DFT results

bare Cu(111) versus amorphous HfO2 with 6.7 OH per nm², initial uptake of (cyclopentadienyl)tris(dimethylamido)hafnium after the inhibitor butylphosphonic acid (100 Pa; a layer with a one-molecule gap in each cell wherever it stays), precursor at 10 Pa
functional: transition-state theory on optB88-vdW//r2SCAN+rVV10 (no better than guessing on published processes)
remark: r2SCAN+rVV10 missed its lab check on sticking probabilities; first steps on ideal surfaces, not a film's selectivity; one patch of a glass that a learned potential made; this approach missed its lab check on selectivity; uptake on Cu(111) is rough; uptake on HfO2 is rough
orders of magnitude by which uptake on Cu(111) is faster than on HfO2 at 150 °C: -19.2
orders of magnitude by which uptake on Cu(111) is faster than on HfO2 at 250 °C: -16.6
orders of magnitude by which uptake on Cu(111) is faster than on HfO2 at 350 °C: -13.6